Computed values

SiMe3(OEt) adsorbed on hydroxylated monoclinic ZrO2(-111), with 4.5 bridging OH per nm², intact molecule, surface coverage 0.75 nm^-2 by r²SCAN+rVV10 (remark: a bond of the surface opens) -> shortest bond from adsorbate O to surface Zr 2.50 Å, shortest hydrogen bond (O-H···O, from the surface's H to the acceptor) 2.04 Å, largest change in Si-O bond length on adsorption 0.057 Å, largest change in C-O bond length on adsorption 0.039 Å